{"formula": "Zn4RhY", "sg": "F-43m, cubic", "xc": "r2SCAN", "me* (DOS) [m₀]": 1.6, "conduction-band effective DOS at 300 K [cm⁻³]": 4.9e+19, "energy separation to the next conduction band [eV]": 0.72, "effective hole mass [m₀]": 0.16, "hole density-of-states effective mass [m₀]": 0.56, "NV (300 K) [cm⁻³]": 1.1e+19}
{"formula": "RuLa2CaO6", "sg": "P21/c, monoclinic", "xc": "r2SCAN", "me* (DOS) [m₀]": 5.6, "conduction-band effective DOS at 300 K [cm⁻³]": 3.4e+20, "CB1–CB2 separation within the CBM spin channel [eV]": 0.00, "energy distance to the bottom of the conduction band of opposite spin [eV]": 1.72, "effective hole mass [m₀]": 5.8, "hole density-of-states effective mass [m₀]": 6.5}
{"formula": "nickel pyrovanadate", "sg": "C2/m, monoclinic", "xc": "r2SCAN+U", "me* (DOS) [m₀]": 5.5, "conduction-band effective DOS at 300 K [cm⁻³]": 3.3e+20, "CB1–CB2 separation within the CBM spin channel [eV]": 0.02, "effective hole mass [m₀]": 7.9, "hole density-of-states effective mass [m₀]": 10, "NV (300 K) [cm⁻³]": 8e+20}
{"formula": "NbNaS6", "sg": "Cc, monoclinic", "xc": "r2SCAN", "me* (DOS) [m₀]": 7.2, "conduction-band effective DOS at 300 K [cm⁻³]": 4.8e+20, "energy separation to the next conduction band [eV]": 0.14, "effective hole mass [m₀]": 3.8, "hole density-of-states effective mass [m₀]": 5.5, "NV (300 K) [cm⁻³]": 3.2e+20}
{"formula": "Mo4K5O14F", "sg": "C2/c, monoclinic", "xc": "r2SCAN", "me* (DOS) [m₀]": 7.2, "conduction-band effective DOS at 300 K [cm⁻³]": 4.8e+20, "energy separation to the next conduction band [eV]": 0.00, "effective hole mass [m₀]": 18, "hole density-of-states effective mass [m₀]": 11, "NV (300 K) [cm⁻³]": 9.2e+20}
{"formula": "C6H9BBr3P", "sg": "P21/c", "xc": "r2SCAN+rVV10", "me* (DOS) [m₀]": 5.5, "conduction-band effective DOS at 300 K [cm⁻³]": 3.2e+20, "energy separation to the next conduction band [eV]": 0.00, "effective hole mass [m₀]": 7.2, "hole density-of-states effective mass [m₀]": 8.7, "NV (300 K) [cm⁻³]": 6.5e+20}
{"formula": "GaNiO3", "sg": "P-1, triclinic", "xc": "r2SCAN+U", "me* (DOS) [m₀]": 4.8, "conduction-band effective DOS at 300 K [cm⁻³]": 2.6e+20, "CB1–CB2 separation within the CBM spin channel [eV]": 0.31, "effective hole mass [m₀]": 4.7, "hole density-of-states effective mass [m₀]": 10, "NV (300 K) [cm⁻³]": 8.5e+20}
{"formula": "TiCrYO6", "sg": "Cc, monoclinic", "xc": "r2SCAN+U", "me* (DOS) [m₀]": 9.6, "conduction-band effective DOS at 300 K [cm⁻³]": 7.5e+20, "CB1–CB2 separation within the CBM spin channel [eV]": 0.00, "energy distance to the bottom of the conduction band of opposite spin [eV]": 1.05, "effective hole mass [m₀]": 7.4, "hole density-of-states effective mass [m₀]": 5.1}
{"formula": "C16H26Cl2N4O4Pt", "sg": "P-1", "xc": "r2SCAN+rVV10", "me* (DOS) [m₀]": 6.1, "conduction-band effective DOS at 300 K [cm⁻³]": 3.8e+20, "energy separation to the next conduction band [eV]": 0.21, "effective hole mass [m₀]": 3.6, "hole density-of-states effective mass [m₀]": 4.1, "NV (300 K) [cm⁻³]": 2.1e+20}
{"formula": "TmNa3Cl6", "sg": "R-3, rhombohedral", "xc": "r2SCAN+rVV10", "me* (DOS) [m₀]": 11, "conduction-band effective DOS at 300 K [cm⁻³]": 9.5e+20, "energy separation to the next conduction band [eV]": 0.01, "effective hole mass [m₀]": 6.3, "hole density-of-states effective mass [m₀]": 10, "NV (300 K) [cm⁻³]": 8.1e+20}
{"formula": "TcFr3O3", "sg": "P21/m, monoclinic", "xc": "r2SCAN+rVV10", "me* (DOS) [m₀]": 1.0, "conduction-band effective DOS at 300 K [cm⁻³]": 2.5e+19, "CB1–CB2 separation within the CBM spin channel [eV]": 0.09, "effective hole mass [m₀]": 11, "hole density-of-states effective mass [m₀]": 9.6, "NV (300 K) [cm⁻³]": 7.5e+20}
{"formula": "C20H22Mo2N2O8", "sg": "P-1, triclinic", "xc": "r2SCAN+rVV10", "me* (DOS) [m₀]": 8.3, "conduction-band effective DOS at 300 K [cm⁻³]": 6e+20, "energy separation to the next conduction band [eV]": 1.33, "effective hole mass [m₀]": 34, "hole density-of-states effective mass [m₀]": 17, "NV (300 K) [cm⁻³]": 1.7e+21}
{"formula": "RbAu(N3)4", "sg": "C2/c", "xc": "r2SCAN", "me* (DOS) [m₀]": 6.3, "conduction-band effective DOS at 300 K [cm⁻³]": 4e+20, "energy separation to the next conduction band [eV]": 0.00, "effective hole mass [m₀]": 7.1, "hole density-of-states effective mass [m₀]": 11, "NV (300 K) [cm⁻³]": 8.8e+20}
{"formula": "Zn3TeS2", "sg": "Cc, monoclinic", "xc": "r2SCAN", "me* (DOS) [m₀]": 0.17, "conduction-band effective DOS at 300 K [cm⁻³]": 1.7e+18, "energy separation to the next conduction band [eV]": 0.80, "effective hole mass [m₀]": 0.65, "hole density-of-states effective mass [m₀]": 1.0, "NV (300 K) [cm⁻³]": 2.6e+19}
{"formula": "Sc2(SeO3)3", "sg": "P63/m", "xc": "r2SCAN", "me* (DOS) [m₀]": 1.4, "conduction-band effective DOS at 300 K [cm⁻³]": 4.2e+19, "energy separation to the next conduction band [eV]": 0.32, "effective hole mass [m₀]": 6.9, "hole density-of-states effective mass [m₀]": 14, "NV (300 K) [cm⁻³]": 1.3e+21}
{"formula": "SnPbMg2Rb4", "sg": "Amm2, orthorhombic", "xc": "r2SCAN", "me* (DOS) [m₀]": 0.13, "conduction-band effective DOS at 300 K [cm⁻³]": 1.2e+18, "energy separation to the next conduction band [eV]": 0.15, "effective hole mass [m₀]": 1.4, "hole density-of-states effective mass [m₀]": 1.7, "NV (300 K) [cm⁻³]": 5.7e+19}
{"formula": "PdMgBi2O6", "sg": "P21/c, monoclinic", "xc": "r2SCAN", "me* (DOS) [m₀]": 1.7, "conduction-band effective DOS at 300 K [cm⁻³]": 5.4e+19, "energy separation to the next conduction band [eV]": 0.00, "effective hole mass [m₀]": 2.5, "hole density-of-states effective mass [m₀]": 4.3, "NV (300 K) [cm⁻³]": 2.2e+20}
{"formula": "Tl4PoSe4", "sg": "C2/m", "xc": "r2SCAN+rVV10", "me* (DOS) [m₀]": 0.54, "conduction-band effective DOS at 300 K [cm⁻³]": 9.9e+18, "energy separation to the next conduction band [eV]": 0.71, "effective hole mass [m₀]": 0.36, "hole density-of-states effective mass [m₀]": 0.35, "NV (300 K) [cm⁻³]": 5.1e+18}
{"formula": "CrAlGa2O6", "sg": "R3, rhombohedral", "xc": "r2SCAN+U", "me* (DOS) [m₀]": 3.7, "conduction-band effective DOS at 300 K [cm⁻³]": 1.8e+20, "CB1–CB2 separation within the CBM spin channel [eV]": 0.11, "effective hole mass [m₀]": 7.1, "hole density-of-states effective mass [m₀]": 8.6, "NV (300 K) [cm⁻³]": 6.4e+20}
{"formula": "N4H18Te2O10F6S2", "sg": "P1, triclinic", "xc": "r2SCAN+rVV10", "me* (DOS) [m₀]": 6.7, "conduction-band effective DOS at 300 K [cm⁻³]": 4.3e+20, "energy separation to the next conduction band [eV]": 0.48, "effective hole mass [m₀]": 30, "hole density-of-states effective mass [m₀]": 16, "NV (300 K) [cm⁻³]": 1.6e+21}
{"formula": "TiInBa2Se5", "sg": "Cmc21, orthorhombic", "xc": "r2SCAN+rVV10", "me* (DOS) [m₀]": 2.2, "conduction-band effective DOS at 300 K [cm⁻³]": 8.1e+19, "CB1–CB2 separation within the CBM spin channel [eV]": 0.07, "effective hole mass [m₀]": 5.2, "hole density-of-states effective mass [m₀]": 10, "NV (300 K) [cm⁻³]": 8.1e+20}
{"formula": "Bi2Cs3P3S12", "sg": "P21/c, monoclinic", "xc": "r2SCAN+rVV10", "me* (DOS) [m₀]": 3.8, "conduction-band effective DOS at 300 K [cm⁻³]": 1.9e+20, "energy separation to the next conduction band [eV]": 0.00, "effective hole mass [m₀]": 2.8, "hole density-of-states effective mass [m₀]": 5.4, "NV (300 K) [cm⁻³]": 3.1e+20}
{"formula": "HfKFrO3", "sg": "Cmcm, orthorhombic", "xc": "r2SCAN", "me* (DOS) [m₀]": 0.39, "conduction-band effective DOS at 300 K [cm⁻³]": 6.2e+18, "energy separation to the next conduction band [eV]": 1.42, "effective hole mass [m₀]": 2.2, "hole density-of-states effective mass [m₀]": 3.6, "NV (300 K) [cm⁻³]": 1.7e+20}
{"formula": "Ni2CeBa3O8", "sg": "P-3m1, trigonal", "xc": "r2SCAN+U", "me* (DOS) [m₀]": 4.0, "conduction-band effective DOS at 300 K [cm⁻³]": 2e+20, "CB1–CB2 separation within the CBM spin channel [eV]": 0.47, "effective hole mass [m₀]": 6.5, "hole density-of-states effective mass [m₀]": 6.6, "NV (300 K) [cm⁻³]": 4.2e+20}
{"formula": "Na2FrP", "sg": "Pmmn, orthorhombic", "xc": "r2SCAN+rVV10", "me* (DOS) [m₀]": 0.13, "conduction-band effective DOS at 300 K [cm⁻³]": 1.1e+18, "energy separation to the next conduction band [eV]": 0.84, "effective hole mass [m₀]": 1.3, "hole density-of-states effective mass [m₀]": 2.2, "NV (300 K) [cm⁻³]": 8.4e+19}
{"formula": "NaCO2Br", "sg": "C2/m, monoclinic", "xc": "r2SCAN", "me* (DOS) [m₀]": 0.51, "conduction-band effective DOS at 300 K [cm⁻³]": 9.2e+18, "energy separation to the next conduction band [eV]": 1.02, "effective hole mass [m₀]": 1.8, "hole density-of-states effective mass [m₀]": 12, "NV (300 K) [cm⁻³]": 1.1e+21}
{"formula": "RhBaF5", "sg": "P212121, orthorhombic", "xc": "r2SCAN", "me* (DOS) [m₀]": 5.3, "conduction-band effective DOS at 300 K [cm⁻³]": 3e+20, "energy separation to the next conduction band [eV]": 0.00, "effective hole mass [m₀]": 47, "hole density-of-states effective mass [m₀]": 27, "NV (300 K) [cm⁻³]": 3.5e+21}
{"formula": "Sr2CaSnTe4", "sg": "P2/m", "xc": "r2SCAN+rVV10", "me* (DOS) [m₀]": 0.68, "conduction-band effective DOS at 300 K [cm⁻³]": 1.4e+19, "energy separation to the next conduction band [eV]": 0.00, "effective hole mass [m₀]": 1.2, "hole density-of-states effective mass [m₀]": 1.5, "NV (300 K) [cm⁻³]": 4.4e+19}
{"formula": "MnAgTlBr4", "sg": "P21/m, monoclinic", "xc": "r2SCAN+U+rVV10", "me* (DOS) [m₀]": 0.56, "conduction-band effective DOS at 300 K [cm⁻³]": 1e+19, "CB1–CB2 separation within the CBM spin channel [eV]": 0.19, "effective hole mass [m₀]": 2.0, "hole density-of-states effective mass [m₀]": 4.7, "NV (300 K) [cm⁻³]": 2.6e+20}
{"formula": "C17H14ClNO", "sg": "P21", "xc": "r2SCAN+rVV10", "me* (DOS) [m₀]": 5.1, "conduction-band effective DOS at 300 K [cm⁻³]": 2.9e+20, "energy separation to the next conduction band [eV]": 0.00, "effective hole mass [m₀]": 4.6, "hole density-of-states effective mass [m₀]": 7.6, "NV (300 K) [cm⁻³]": 5.2e+20}
{"formula": "Ag2Rb2SeS", "sg": "Amm2, orthorhombic", "xc": "r2SCAN+rVV10", "me* (DOS) [m₀]": 0.55, "conduction-band effective DOS at 300 K [cm⁻³]": 1e+19, "energy separation to the next conduction band [eV]": 0.16, "effective hole mass [m₀]": 1.4, "hole density-of-states effective mass [m₀]": 1.8, "NV (300 K) [cm⁻³]": 6.3e+19}
{"formula": "NaNdSe2O8", "sg": "I-4m2, tetragonal", "xc": "r2SCAN", "me* (DOS) [m₀]": 0.55, "conduction-band effective DOS at 300 K [cm⁻³]": 1e+19, "energy separation to the next conduction band [eV]": 1.40, "effective hole mass [m₀]": 4.7, "hole density-of-states effective mass [m₀]": 6.1, "NV (300 K) [cm⁻³]": 3.8e+20}